amorphous multicomponent oxide with In, Ga and Zn cations in a mole ratio of 4:1:1, In atom (bonded to 5 O and 1 H; to 6 O without the defect; 2.18 Å from the defect) at an O vacancy holding two H (charge 0; as two H on metals; the missing O was bonded to 3 In and 1 Ga; nearest metals In at 2.2 Å, In at 2.2 Å, In at 2.2 Å, Ga at 2.3 Å and In at 3.1 Å)
functional: HSE06 on r2SCAN geometries
remark: such values missed their lab check, which had only other elements; a learned potential made the glass
¹¹⁵In nuclear quadrupole coupling constant (C_Q): 138 MHz

amorphous InGaZnO4 cooled from the melt at 270 K/ps, In atom (bonded to 5 O; 2.82 Å from the defect) at interstitial H (charge -1; as H on metal; nearest metals In at 1.8 Å, Zn at 2.1 Å, In at 2.8 Å, Ga at 3.1 Å and Zn at 3.3 Å)
functional: HSE06 on r2SCAN geometries
remark: such values missed their lab check, which had only other elements; a learned potential made the glass; usually not the lowest form at this charge; includes a lasting rearrangement of the glass
¹¹⁵In nuclear quadrupole coupling constant (C_Q): -158 MHz

amorphous In-Ga-Zn oxide (In:Ga:Zn = 3:1:2), In atom (bonded to 5 O; 2.86 Å from the defect) at an O vacancy holding two H (charge +2; as one H on metal and a hydroxyl; the missing O was bonded to 2 In, 1 Ga and 1 Zn; nearest metals In at 2.0 Å, In at 2.2 Å, Ga at 2.2 Å, Zn at 2.9 Å and Ga at 3.4 Å)
functional: r2SCAN meta-GGA
remark: such values missed their lab check, which had only other elements; a learned potential made the glass
¹¹⁵In nuclear quadrupole coupling constant (C_Q): -185 MHz
EFG asymmetry parameter η: 0.84

amorphous In-Ga-Zn oxide (In:Ga:Zn = 2:1:1), In atom (bonded to 6 O at 2.06 to 2.53 Å), defect-free, quenched sample 6
functional: LAK on r2SCAN geometries
remark: such values missed their lab check, which had only other elements; a learned potential made the glass
¹¹⁵In nuclear quadrupole coupling constant (C_Q): -272 MHz

amorphous multicomponent oxide with In, Ga and Zn cations in a mole ratio of 2:2:1, In atom (bonded to 5 O at 2.09 to 2.27 Å) (the lower in coupling of 2 such), defect-free, quenched sample 7
functional: LAK on r2SCAN geometries
remark: such values missed their lab check, which had only other elements; a learned potential made the glass
¹¹⁵In nuclear quadrupole coupling constant (C_Q): -148 MHz